Computed values

* ordered MoS0.5Se1.5 (Pmm2): r2SCAN+rVV10 (remark: doubtful: it includes the strain energy of another functional's geometry) ΔE relative to the P21/m configuration 0.670 meV/atom